Computed values

## CrB-type VB in Cmcm, +1.2% biaxial strain in the (100) plane
optB88-vdW results
near-Fermi-level density of states (DOS, window half-width ≈ 0.2 eV): 0.329 states/eV per atom
mean Fermi speed: 3.827 10⁵ m/s
strain energy per atom: 4.949 meV atom⁻¹
avg. in-plane stress (+ = tension): 7.053 GPa